DFT results

Bh-ordered CoPt, on the lattice of CoAg; DFT (PBEsol); average nearest-neighbor distance: 2.666 Å; average distance from the Pt site to its 12 nearest neighbors: 2.692 Å
InS, 2D sheet, on the lattice of InSe; DFT (PBE); average nearest-neighbor distance: 2.592 Å; z_max − z_min of the atomic positions: 5.003 Å; average distance from the S site to its 3 nearest neighbors: 2.592 Å